B2 MnPd [Pm-3m], substitutional Na on the Pd site (Na_Pd), 1 out of 16 by r2SCAN+rVV10 → N(E) within ~0.4 eV of E_F 0.486 states/eV per atom, total spin magnetic moment of the cell 0.000 Bohr magnetons